compound  space group  case  functional  remark  electron effective mass [m_e]
Al4HfTiO10  #38  (001) biaxial strain, ε_∥ = +2.4%, ε_⊥ = 0  GGA-PBEsol  doubtful  3.74